a-In-Zn-O (cation ratio In:Zn = 1:5), O atom (bonded to 1 In and 3 Zn; 3.07 Å from the defect) at an O vacancy holding two H (charge +2; as one H on metal and a hydroxyl; the missing O was bonded to 2 In and 2 Zn; nearest metals Zn at 1.9 Å, Zn at 1.9 Å, In at 2.6 Å, In at 2.9 Å and Zn at 3.3 Å) / r²SCAN (remark: such values missed their lab check; a learned potential made the glass) / quadrupole coupling C_Q of ¹⁷O: 2.16 MHz / field-gradient asymmetry η: 0.39
amorphous In-Ga-Zn oxide (In:Ga:Zn = 1:1:2), Zn atom (bonded to 5 O; 3.27 Å from the defect) at an O vacancy with one H 3.1 Å away (charge -1; as H on metal; the missing O was bonded to 2 Ga and 1 Zn; the metals nearest to the vacant site are In at 1.8 Å, Zn at 2.1 Å, Ga at 2.7 Å, In at 3.0 Å and Ga at 3.1 Å) / LAK on r2SCAN geometries (remark: such values missed their lab check; a learned potential made the glass; it may ionize in a larger cell; metals trap two of the electrons, and in HSE06 such forms are almost never as stable as charge +1) / quadrupole coupling C_Q of ⁶⁷Zn: -23.0 MHz
Mo(110) covered by a half-monolayer O adlayer in threefold hollows, (2×1) periodicity, one impact of a neutral 25 eV Ar atom, incident along the normal, on a line that passes 0.97 Å from Mo 0.1 Å below the top and 1.70 Å from Mo at the top, slab at 0 K, depths below the host's highest atom, negative above it / r2SCAN molecular dynamics (remark: one trajectory, not a mean) / gain in potential energy (at 148.8 fs): 11.48 eV / gain in potential energy (at 316.8 fs): 7.56 eV
clean, distorted cubic TaN(100) surface, N atom (bonded to C and N, and to Ta of the surface) of intact adsorbed benzotriazole, coverage 0.65 per nm² / r2SCAN on r2SCAN+rVV10 geometries (remark: the thin slab distorts; the surface is metastable, as it has a lower form) / Bader charge of N (ground state): -0.91 e / Bader charge of N (with the core hole, counting its charge): -0.91 e / adsorbate's gain of Bader electrons with the core hole (which overstates the charge transfer): 0.62
dissociation of adsorbed SiH2I2 into adsorbed SiH2I and I on the F-covered, Si-terminated Mo3Si(110) surface (14.8 F nm⁻²), 1.35 nm² cell / optB88-vdW//rev-vdW-DF2 (remark: the same calculation in rev-vdW-DF2 missed its lab check on clean surfaces' barriers; the layer has a lower arrangement that the search missed; the surface itself rearranges; counts from the reactant's rearranged layer; the top may be too high, as its layer is in a higher form than the reactant's; may include a further rebuilding of the surface; only an estimate, as no saddle converged; it binds differently on the clean surface) / energy of the transition state less that on the clean surface, both relative to the gas: 3.60 eV
IGZO (InGaZnO4) [P2/m], pair made of substitutional aluminum on the zinc site and an oxygen self-interstitial (Al_Zn–O_i), with its cations ordered, net spin 1 μB at charge 0 and 0 μB at charge -1 / DD-r2SCAN (remark: one charge is never the lowest (negative U)) / transition level above valence band (0/-1): 2.40 eV / transition level below conduction band (0/-1): 1.69 eV
monoclinic hafnium oxide [P2_1/c], pair made of substitutional strontium on the hafnium site and an oxygen-site vacancy (Sr_Hf–V_O), charge -1, spin 1/2, on the O site with 3 Hf at a mean 2.08 Å, about C1 symmetry, nucleus: Hf with 7 O at 2.03 to 2.25 Å, 3.52 Å from the atom with the most spin / PBEsol on HSE06 geometries (remark: hardly checked against measurements for such a metal; the orbital term is left out, and may be large; the isotropic part lacks core polarization) / isotropic ¹⁷⁷Hf hyperfine coupling a: 19.1 MHz / axial ¹⁷⁷Hf hyperfine coupling b (A∥ = a + 2b): 0.72 MHz
CH3CH(CH3)OH(ads) → CH3CH(CH2)OH(ads) + H(ads) on Ru(0001) at a CH3 precoverage of 5.9 nm⁻², 1.02 nm² cell / harmonic transition-state theory on optB88-vdW//rev-vdW-DF2 (remark: the same calculation in rev-vdW-DF2 missed its lab check on clean surfaces' barriers; any barrier to entering the layer is left out; may be too fast, as any rise to the separated fragments isn't counted) / log10 of the reaction probability per collision from the gas (300 °C, if the layer doesn't block it): -5.1
amorphous indium gallium zinc oxide with an atomic ratio of In:Ga:Zn = 3:1:1, O atom (bonded to 4 Zn; 3.77 Å from the defect) at interstitial H (charge -1; as a hydroxyl; nearest metals In at 2.3 Å, Zn at 2.3 Å, Zn at 2.6 Å, In at 2.7 Å and In at 2.8 Å) / LAK on r2SCAN geometries (remark: such values missed their lab check; a learned potential made the glass; it may ionize in a larger cell; metals trap two of the electrons, and in HSE06 such forms are almost never as stable as charge +1) / quadrupole coupling C_Q of ¹⁷O: 0.58 MHz
amorphous SiO2 with 4.1 OH per nm², band of the antisymmetric Si-O stretch of OH bonded to Si (mixed with the Si-O stretch of O bonded to Hf and Si; 2 modes per cell) at the reacting site before the step O-H* + (O)2Hf(NEtMe)2* → (O)3Hf(NEtMe)* + HNEtMe (earlier: Hf(NEtMe)4 binds at O-H and loses NEtMe as HNEtMe, then the grafted group loses NEtMe as HNEtMe to another O-H), 1.5 nm² cell / rev-vdW-DF2 (remark: one small patch, and a learned potential made the glass) / mean length of the stretching bonds: 1.620 Å
oxidation of the Ge–Si bond in the SiGe cluster model Ge(SiH3)2(OH)-SiH3 by ClO⁻ in water, 3 further explicit waters, etchant at 1 mol/L, multistep oxidation / ωB97M-V/SMD//B3LYP-D4 (remark: this method missed its lab check; only the oxidant's O transfer was searched, and its Cl transfer may be much faster; ωB97M-V's barriers for Ge and SiGe are far above those from measured etch rates) / gas-phase electronic part of the Gibbs energy barrier at 25 °C: -107.5 kJ/mol / continuum solvation part of the Gibbs energy barrier at 25 °C: 71.5 kJ/mol / zero-point part of the Gibbs energy barrier at 25 °C: 12.9 kJ/mol / thermal enthalpy part of the Gibbs energy barrier at 25 °C: -4.1 kJ/mol / entropic (-TΔS) part of the Gibbs energy barrier at 25 °C: 65.9 kJ/mol
F/AlN(0001) at θ = 0.75 F per surface Al, surface Al atom (bonded to 3 N, and to C of the adsorbate; 1.8 Å below the adsorbate-free surface's top heavy atom) beside reacted InMe3 (split into C2H6In (on Al and F) and CH3 (on Al)), coverage 1.00 per nm² / PBEsol ΔSCF on r2SCAN+rVV10 geometries (remark: its lab check passed, but had no case like this; the slab has an unscreened polarization field; the slab's own field lowers the top's lines by roughly 0.55 eV against the substrate's; its calibration, in a metal, may not carry over; other products may be lower) / core-level Al 2p3/2 binding energy (from the vacuum level of the adsorbate-free surface, calibrated to one measured line): 80.22 eV
amorphous Ga-Zn oxide (Ga:Zn = 2:1), 20 non-hydroxyl O atoms (those within 4 Å of the defect) at an O vacancy holding two H (charge +2; as one H on metal and a hydroxyl; the missing O was bonded to 2 Ga and 1 Zn; nearest metals Ga at 1.8 Å, Ga at 1.9 Å, Zn at 3.2 Å, Ga at 3.4 Å and Ga at 3.5 Å) / r²SCAN (remark: not checked against measurements; a learned potential made the glass; without the cell's charged background, about 0.2 eV higher per unit of positive charge) / mean initial-state O 1s binding-energy shift (relative to the same atoms without the defect): 0.22 eV
the reaction Mo(N(CH3)2)(NH2)* → Mo(N(CH3)2)* + NH2* on β-Mo2N(001) / non-spin-polarized r2SCAN+rVV10//rev-vdW-DF2 in VASP (remark: the same calculation in rev-vdW-DF2 missed its lab check; these minima needn't be the lowest) / forward barrier from the local minimum just before the transition state: 1.072 eV / reverse barrier from the local minimum just after the transition state: 0.165 eV
amorphous indium gallium zinc oxide with an atomic ratio of In:Ga:Zn = 2:1:1, O atom (neighbours Ga at 1.86 Å (which has 4 O), In at 2.10 Å (5 O), Zn at 2.12 Å (4 O), In at 2.53 Å (6 O)), defect-free, quenched sample 6, 1 eV broadening, energy scale calibrated to ZnO's measured peak / r2SCAN with a full core hole (remark: not checked against measurements; a learned potential made the glass) / peak cross-section of the O K-edge absorption (1st of 4 peaks): 1.00 Mb / peak cross-section of the O K-edge absorption (2nd of 4 peaks): 0.82 Mb / peak cross-section of the O K-edge absorption (3rd of 4 peaks): 0.85 Mb / peak cross-section of the O K-edge absorption (4th of 4 peaks): 0.46 Mb
β-Si3N4(0001) covered with NH2 (6.0 nm⁻²) and NH (6.0 nm⁻²), band of the Si-N stretch of NH2 bonded to Si (2 modes per cell) at the reacting site before the step N-H* + SiMe2(NMe2)2 → N-SiMe(NMe2)2* + CH4, 1.5 nm² cell / rev-vdW-DF2 (remark: such values missed their lab check in r2SCAN+rVV10) / harmonic wavenumber (intensity-weighted mean): 811 cm-1
gallium nitride (GaN), pair made of substitutional beryllium on the gallium site and substitutional fluorine on the nitrogen site (Be_Ga–F_N), charge -1, C1 but nearly Cs symmetry, local vibrational mode: the highest of 4 / RPBE at r2SCAN's lattice (remark: may lie within the host's longitudinal optical band) / harmonic wavenumber: 740 cm-1
zinc-blende AlP [F-43m], Bi on Al's site / HSE (remark: spin-orbit coupling matters here, and is left out) / transition level above valence band (+2/+1): 0.74 eV / transition level below conduction band (+2/+1): 1.55 eV / transition level above valence band (+1/0): 1.33 eV / transition level below conduction band (+1/0): 0.95 eV
zinc-blende GeSi [F-43m], Rh on Si's site, ordered model, neutral, 1 unpaired electron, 1e20 defects/cm³ / HSE06 (partly with r2SCAN force constants) + T-matrix and Boltzmann transport (remark: the same calculation in r2SCAN missed its lab check; leaves out scattering by the defect's spin or reorientation; rough, as its electronic state depends on the k-points; the real, disordered material conducts heat much less well) / mean phonon-defect scattering rate from the mass change alone (0.5 THz): 0.010 ns⁻¹ / mean phonon-defect scattering rate from the mass change alone (1 THz): 0.20 ns⁻¹ / mean phonon-defect scattering rate from the mass change alone (1.5 THz): 1.4 ns⁻¹ / mean phonon-defect scattering rate from the mass change alone (2 THz): 9.4 ns⁻¹ / mean phonon-defect scattering rate from the mass change alone (3 THz): 45 ns⁻¹ / mean phonon-defect scattering rate from the mass change alone (4 THz): 21 ns⁻¹
Cl-terminated Ge(100)-(2×1) (one Cl on each dimer atom) after adsorption of 0.8 O per nm², removal of one surface atom as GeCl(g), 1.28 nm² cell / RPBE//r2SCAN+rVV10 (remark: not checked against measurements; a rebuilt layer, which a real surface needn't reach; an upper bound) / removal energy (at the easiest site found, with any ligands taken from the surface): 2.91 eV
rhodium silicide (RhSi) [Pnma], random distribution of N on the Rh sublattice, 6.0 per 100 lattice sites, or 12% of the Rh sites / GGA-PBEsol (remark: many defects may have changed form on relaxing) / density of states at the Fermi level: 0.31 states/(eV atom)
added Co atom in a-SrTiO3, charge +2, Fermi level at mid-gap, mean over cells' lowest sites / r2SCAN+rVV10 on r2SCAN geometries (remark: not checked against measurements; a learned potential made the glass) / solution energy (against bulk Co): -0.15 eV / solution energy (against a free Co atom): -5.04 eV
zinc oxide (ZnO), pair made of substitutional lithium on the zinc site and substitutional magnesium on the zinc site (Li_Zn–Mg_Zn), charge 0, spin 1/2, about Cs symmetry, nucleus: O with 3 Zn at 2.01 to 2.02 Å, with the most spin / HSE / isotropic ¹⁷O hyperfine coupling a: -46.7 MHz / axial ¹⁷O hyperfine coupling b (A∥ = a + 2b): -112 MHz / quadrupole coupling eQVzz/h of ¹⁷O: -12.0 MHz / field-gradient asymmetry η: 0.00 / net spin on the atom (in its Voronoi cell): 0.748 electrons / net s spin on the atom (in its PAW sphere): 0.011 electrons
Rh(111) slab, initially bare, with O surface coverage of 5.4 atoms per square nanometre, removal of one surface atom as RhO2(g), 0.75 nm² cell / RPBE//r2SCAN+rVV10 (remark: not checked against measurements; an upper bound; its electronic state is in doubt; r2SCAN+rVV10's magnetism here may be an artefact) / removal energy (at the easiest site found, with any ligands taken from the surface): 5.01 eV
iron (Fe) [Im-3m], in tension along [110], other stresses relaxed / GGA-PBEsol / magnetic moment (per 1-atom cell, at 12.5% tensile strain): 2.26 μB
bulk ZnO (P63mc) in which germanium occupies 6.25% of the zinc positions (impurity density 2.6×10²¹ cm⁻³), periodic array of neutral dopants, at the undoped r2SCAN lattice, site symmetry m, no spin-orbit coupling / r²SCAN (remark: not checked against measurements; the conduction band edge is ill-defined) / shift on doping of the lowest level into which the conduction band edge splits: -1.034 eV / spectral weight of the lowest level into which the conduction band edge splits: 28 % / shift on doping of the second-lowest level into which the conduction band edge splits: 0.915 eV / spectral weight of the second-lowest level into which the conduction band edge splits: 54 %
the reaction Ta((CH3)3CN)* → Ta* + (CH3)3CN* on Al-terminated Al3Ta(110) precovered with 17.2 Al per nm², 1.4 nm² cell / harmonic transition-state theory on rev-vdW-DF2 (remark: this method missed its lab check on clean surfaces' barriers; the surface itself rearranges; an adsorbed state may be short-lived; the barrier may be far too high, as the path may not begin at the reactant's lowest pose; a lower path, on which other bonds change too, may exist; only an estimate, as no saddle converged) / log10 of the backward rate constant in s⁻¹ (300 °C, per site at unit coverages): -5.1
reactant complex of the gas-phase protolysis NbH3Cp2 + HI → NbH3CpI + CpH, singlet / r2SCAN-D4//ωB97X-D3(BJ) (remark: not checked against measurements) / enthalpy at 298 K relative to the separated reactants: -31.0 kJ/mol
unmodified rhenium (0001), ordered monolayer of the phosphonic acid C12H27O3P (R-PO(OH)2 → RPO3H* + ½ H2, R = dodecyl), 3.81 molecules per nm², 1 per cell / optB88-vdW on rev-vdW-DF2 geometries (remark: this kind of calculation missed its lab check; such changes were mostly too negative; noisy by about 0.05 eV) / change in work function on coating: -2.34 eV
transition state of the gas-phase protolysis Mo((CH3)3CN)2Cl2 + HCOOH → Mo((CH3)3CN)2(HCOO)Cl + HCl, singlet path / ωB97X-D3(BJ) / Mo-Cl distance (breaking bond): 3.16 Å / Mo-Cl Mayer bond order (breaking bond): 0.28 / H-O distance (breaking bond): 1.51 Å / H-O Mayer bond order (breaking bond): 0.18 / Mo-O distance (forming bond): 2.01 Å / Mo-O Mayer bond order (forming bond): 0.47
gaseous VHEt3, name: triethylhydridovanadium / ωB97M-V//ωB97X-D3(BJ) / change in the cation's energy on relaxing from the neutral's geometry (the cation is rearranged): -2.01 eV / change in the anion's energy on relaxing from the neutral's geometry: -0.54 eV
Si-site Sn at the (113) twin boundary in the C54 phase of TiSi2, substituting for Si 2.7 Å from the boundary plane, one solute atom per 0.72 nm², with a the shortest axis and c the longest / r²SCAN (remark: not checked against measurements) / segregation energy from a substitutional site in bulk TiSi2 (negative if bound): -0.09 eV